Computed values

mBJ predicts that TlI-type SnS (+2.4% uniaxial strain along [001]) has a hole effective mass mh* harmonically averaged over directions of 0.185 m0. In experiments on unstrained SnS (orthorhombic, Pnma), the hole mass is 0.95 m_e (density-of-states). PBE+D3(BJ) gives Al2SbBi (P4mm, #99) a crystallographic density Dx of 6.004 g/cm^3, a mean NN distance of 2.799 Å, a lattice constant a of 4.260 Å, a unit-cell parameter c of 5.863 Å and an average Al-site bond length (12 nearest neighbors) of 3.363 Å.